According to r²SCAN ΔSCF on r²SCAN+rVV10 geometries, a surface Ni atom (bonded to 4 Si, and to Cl and W of the adsorbate; 0.3 Å above the adsorbate-free surface's top heavy atom) beside intact adsorbed WOCl4 on pristine NiSi(010) in the Pnma setting with b as the smallest lattice parameter (surface coverage 0.89 nm⁻²) (remark: its lab check passed, but had no case like this; the thin slab distorts; the surface is metastable, as it has a lower form; its calibration, in a metal, may not carry over; at best metastable, as a reacted form is lower) has a Ni 2p3/2 core-electron binding energy (CEBE) from E_F on a scale anchored to one measured line of 853.02 eV.
At the RPBE ΔSCF on r²SCAN+rVV10 geometries level, a surface Ni atom (bonded to H, 6 Al and 4 Ni; 0.2 Å below the adsorbate-free surface's top heavy atom; one of 2 alike) beside reacted AsH3 (split into AsH (on Al and Ni) and 2 × H (on Ni)) on clean NiAl(110) slab (surface coverage 1.08 nm⁻²) (remark: its lab check passed, but had no case like this; other products may be lower) shows a Ni 2p3/2 core-electron binding energy (CEBE) from E_F on a scale anchored to one measured line of 852.73 eV and a Ni 2p3/2 CLS relative to the substrate component of -0.14 eV.